HSEsol gives BaCu<sub>2</sub>Al (No. 166) ([0001] axis strained uniaxially by +2.25%) a lowest optical phonon frequency at Γ (imaginary shown as negative) of 50.26 cm⁻¹. PET-OMAD-S (machine-learned potential) gives Al<sub>7</sub>P<sub>3</sub>As<sub>4</sub> (No. 160) an atomic volume of 21.8 A^3/atom. r2SCAN meta-GGA gives Pb<sub>2</sub>Ge<sub>3</sub>C (No. 8) (lattice fixed to that of Sn<sub>2</sub>Ge<sub>3</sub>C) an average nearest-neighbor distance of 2.214 Å and an average distance from the Pb site to the atoms in its nearest-neighbour shell of 2.309 Å. r2SCAN meta-GGA predicts that Fr<sub>2</sub>Ga<sub>2</sub>As<sub>2</sub>O (No. 12) (remark: without LO-TO splitting) has a highest-frequency Γ mode without LO–TO splitting of 633 cm⁻¹. PET-OMAD-S+D3(BJ) (machine-learned potential) gives α-CF4 (C2/c) (at 4 GPa) a lowest optical phonon frequency at Γ (imaginary shown as negative) of 69.88 cm⁻¹. DFT (PBEsol) predicts that Al<sub>2</sub>BP<sub>2</sub>As (No. 156) (remark: without LO-TO splitting) has a highest-frequency Γ mode without LO–TO splitting of 694 cm⁻¹. r2SCAN meta-GGA gives LaInC (No. 129) (lattice fixed to that of LaInO) (remark: doubtful) a mean density of states in a window of roughly ±0.2 eV centred on E<sub>F</sub> of 0.771 states/eV per atom. PET-MAD-S 1.6 (machine-learned potential) predicts that W<sub>2</sub>S<sub>3</sub>O<sub>3</sub> (No. 12) has a Voigt–Reuss–Hill shear modulus of 37.08 GPa, a VRH Young's modulus of 90.26 GPa, a frequency of the highest optical mode at Γ in the computed cell of 888.2 cm⁻¹, a ν<sub>H</sub> of 0.217, a longitudinal wave speed c<sub>L</sub> in a polycrystal of 4.479 km s⁻¹ and a polycrystalline shear wave velocity of 2.693 km s⁻¹. DFT (PBEsol) gives ordered Mg<sub>0.5</sub>Zn<sub>0.5</sub>O (No. 187) (remark: without LO-TO splitting) a highest-frequency Γ mode without LO–TO splitting of 507 cm⁻¹. r2SCAN meta-GGA predicts that CoNiTe2O2 (P4mm) (+2.4% biaxial strain in the (001) plane) (remark: doubtful: the cells may be in different spin or electronic states, so their differences needn't come from the stated change) has a mean density of states in a window of roughly ±0.2 eV centred on E<sub>F</sub> of 0.394 states/eV per atom, a spin polarization P close to the Fermi level of -26.44 %, a maximum site-projected spin moment of 2.371 Bohr magnetons and a mean in-plane stress σ<sub>∥</sub> (positive = tensile) of -11.60 GPa. PET-OMAD-S+D3(BJ) (machine-learned potential) gives AgIn<sub>3</sub>Sb<sub>2</sub>Te<sub>2</sub> (No. 115) a heat of formation of -0.04 eV per atom. r2SCAN meta-GGA predicts that CaHgO2 (P63/mmc) has a heat of formation of -1.92 eV per atom. r2SCAN+rVV10 gives InGeTe<sub>3</sub> (No. 148) (remark: doubtful) a hole effective mass (harmonic mean over directions) of 0.541 m₀. DFT-LDA predicts that Al<sub>5</sub>Ni (No. 123) (remark: doubtful: it includes the strain energy of another functional's geometry) has a heat of formation of -0.22 eV per atom. DFT (PBEsol) gives AgPdSn (R-3m) a ρ<sub>0λ</sub> along c of 17.91 10⁻¹⁶ Ω m². HSE06 hybrid DFT predicts that LiTiNO (No. 187) has a calculated lowest direct band-gap energy E<sub>dir</sub> of 1.749 eV. DFT (PBEsol) predicts that Ca<sub>4</sub>Au<sub>4</sub>Sb<sub>3</sub>As (No. 44) (remark: without LO-TO splitting) has a highest-frequency Γ mode without LO–TO splitting of 203 cm⁻¹. DFT (PBEsol) gives Zn<sub>3</sub>Cd<sub>2</sub>In<sub>2</sub>S<sub>8</sub> (No. 22) (biaxially strained by -1.2% in the (001) plane) an atomic volume of 22.3 A^3/atom. r2SCAN meta-GGA gives Ge<sub>3</sub>C (No. 160) ([11-20] axis strained uniaxially by -0.75%) a direction-averaged ω<sub>p</sub> of 1.954 eV, a directionally averaged resistivity–mean free path product of 67.59 10⁻¹⁶ Ω m², a strain energy per atom of 0.443 meV atom⁻¹ and a longitudinal stress in uniaxial tension (+) or compression (−) of -1.083 GPa. r2SCAN+D3(BJ) predicts that ordered GeTe<sub>1.5</sub>Se<sub>0.5</sub> (No. 8) has a heat of formation of -0.05 eV per atom. DFT (PBEsol) predicts that ordered Ga<sub>0.2</sub>Al<sub>0.8</sub>As (No. 44) has a hole effective mass (harmonic mean over directions) of 0.204 m₀, a Voigt–Reuss–Hill shear modulus of 40.20 GPa, a VRH Young's modulus of 101.6 GPa, a ν<sub>H</sub> of 0.264 and an empirical-model Hv of 6.070 GPa. MACE-MPA-0+D3(BJ) (machine-learned potential) gives BaCoAsO6 (P312) an incompressibility of 88 GPa. r2SCAN meta-GGA predicts that CsRb3N6I2 (P4) has an atomic volume of 27.6 A^3/atom. r2SCAN meta-GGA predicts that BaRh<sub>3</sub>B<sub>2</sub> (No. 191) has a heat of formation of -0.48 eV per atom. SevenNet-0 (machine-learned potential) gives MgV<sub>3</sub>N (No. 221) a Voigt–Reuss–Hill shear modulus of 66.82 GPa, a VRH Young's modulus of 183.5 GPa, an elastic stiffness constant C<sub>11</sub> of 364.6 GPa, an elastic stiffness constant C<sub>12</sub> of 179.3 GPa, an elastic stiffness constant C<sub>44</sub> of 53.56 GPa and a ν<sub>H</sub> of 0.373. DFT (PBEsol) gives GdCo2IrPt2 (Imma) a magnetic moment per atom of 1.52 μB/atom. r2SCAN meta-GGA predicts that CoMo<sub>3</sub> (No. 71) ([001] axis strained uniaxially by +1%) has a magnetic moment per atom of 0.54 μB/atom. DFT-LDA gives AgPbBr3 (Pm) (-1.2% biaxial strain in the (001) plane) a calculated bandgap energy of 1.94 eV. DFT-LDA gives KInSiGeO6 (C2) a heat of formation of -2.40 eV per atom. HISS gives CoNi7 (Fm-3m) (on the lattice of CoIr7) a mean density of states in a window of roughly ±0.2 eV centred on E<sub>F</sub> of 0.378 states/eV per atom, a spin polarization P close to the Fermi level of -22.00 % and a maximum site-projected spin moment of 2.389 Bohr magnetons. r2SCAN meta-GGA gives VCu (No. 221) a heat of formation of 0.29 eV per atom. HSE06 hybrid DFT predicts that SrLiBi (No. 187) has a heat of formation of -0.87 eV per atom.